first TS of aqueous In-O scission in InF2(H2O)-OIn(OH)2(H2O) (In2O3 cluster model) by H2O2, its O-O bond preserved, 3 further explicit waters, etchant at 1 mol/L, a path on which the metal first binds the new group; at this point: In-O forms
functional: ωB97M-V/SMD//B3LYP-D4
In-O Wiberg bond order (bond to the leaving group): 0.38
intrinsic atomic orbital charge on the central In: 1.63 e
intrinsic atomic orbital charge on the leaving O: -0.90 e
In-O Wiberg bond order (forming bond): 0.07